First-principles data

With hybrid DFT (HSE06), we obtain for MgScPt in No. 63 (-3% equibiaxial strain in (001)) a theoretical Eg of 0.0 eV. With DFT (r2SCAN), we obtain for SrMgZn3 in No. 119 a bulk resistivity × MFP, c direction of 12.51 10⁻¹⁶ Ω m².